the reaction Ru(MeCp)2* → Ru(cyclo[C(CH2)CHCHCHCH])(MeCp)* + H* on Ru(0001) precovered with 10.1 H per nm², 1.59 nm² cell | harmonic transition-state theory on optB88-vdW//rev-vdW-DF2 (remark: the same calculation in rev-vdW-DF2 missed its lab check on clean surfaces' barriers; the search may have missed a lower arrangement of the layer; any barrier to entering the layer is left out; may be too fast, as any rise to the separated fragments isn't counted) | base-10 logarithm of the reaction probability per incident gas molecule at 300 °C, if not blocked by the layer: -0.2
HCHO* → HCO* + H* on Ir(111) precovered with 7.8 CO/nm², A = 1.03 nm² | harmonic transition-state theory on RPBE//rev-vdW-DF2 (remark: the layer rearranges into a higher form than its reference, and a lower one may exist; any barrier to entering the layer is left out; the saddle is mainly another motion than the bond's breaking) | base-10 logarithm of the reaction probability per incident gas molecule at 300 °C, if not blocked by the layer: -10.5
the reaction RhCl(CO)2* → Rh(CO)2* + Cl* on Rh(211) precovered with 5.6 Cl per nm², 1.07 nm² cell | harmonic transition-state theory on optB88-vdW//rev-vdW-DF2 (remark: the same calculation in rev-vdW-DF2 missed its lab check on clean surfaces' barriers; any barrier to entering the layer is left out; no saddle, and the path may rise further; may be too fast, as any rise to the separated fragments isn't counted) | base-10 logarithm of the reaction probability per incident gas molecule at 300 °C, if not blocked by the layer: 0.0
reaction MoO2(acac)2* → MoO(acac)2* + O* on Mo(110) precovered with 9.1 NH per nm², 1.75 nm² cell, acac: acetylacetonate | harmonic transition-state theory on r²SCAN+rVV10//rev-vdW-DF2 (remark: the same calculation in rev-vdW-DF2 missed its lab check on clean surfaces' barriers; the layer has a lower arrangement that the search missed; the barrier may be too high, as the path starts above the reactants' lowest state; the layer rearranges into a higher form than its reference, and a lower one may exist; any barrier to entering the layer is left out; may be too fast, as any rise to the separated fragments isn't counted) | base-10 logarithm of the reaction probability per incident gas molecule at 300 °C, if not blocked by the layer: 0.0